Calculated properties

BaSr2CaSb2O (space group I4mm, no. 107) was studied in r2SCAN with spin–orbit coupling (remark: The undoped crystal's own electrons and holes change the coefficient by 10 μV/K or more up to 10¹⁸ per cm³ at 900 K, and the second set's often at heavier doping and lower temperature too. Those values hang on the gap, and on giving electrons and holes the same relaxation time. r2SCAN usually makes a gap too narrow. HSE06 gives these bands a gap of 1.27 eV), where its S (undoped, τ ∝ 1/DOS, 600 K) equals -584 uV/K and its S (undoped, τ ∝ 1/DOS, 900 K) equals -426 uV/K.